Computed values

With AM05, we obtain for Ge<sub>3</sub>N<sub>4</sub> (space group I-43d) (remark: doubtful: it includes the strain energy of another functional's geometry) a relative energy E<sub>rel</sub> (reference: P63/m structure) of 40.40 meV/atom.